Computed values

Formula, Symmetry, Theory, Remark, Total magnetic moment per atom [μ_B/atom]
CaSn₃F₁₂ (calcium tin fluoride), C2/m, DFT (r2SCAN), -, 0.00
intermetallic ZrTaRu₂, Fm3̄m, DFT (r2SCAN), the magnetic order is undecided, 0.08
CrGe₂ (chromium germanide), I4/mcm, DFT (r2SCAN), -, 0.00
BiScO₄ (bismuth scandium oxide), I4₁/a, DFT (r2SCAN), -, 0.00
Cd₂ZnBeSe₄ (cadmium zinc beryllium selenide), Pmn2₁, DFT (r2SCAN), -, 0.00
Ba₃Zr₂S₇ (barium zirconium sulfide), Cmcm, r2SCAN+rVV10, -, 0.00
TaZn2P3, Cmc21, DFT (r2SCAN), -, 0.00
ordered IrGa₀.₅Al₀.₅, Fm3̄m, DFT (r2SCAN), -, 0.00
Hf₃Ti₃C₂N₃, Cm, DFT (r2SCAN), -, 0.00
In2SeS2, Cc, r2SCAN+rVV10, -, 0.00
intermetallic Y₃IrIn₅, P6̄2m, DFT (r2SCAN), -, 0.00
Pa₃Si (protactinium silicide), Pm3̄m, DFT (PBEsol), -, 0.00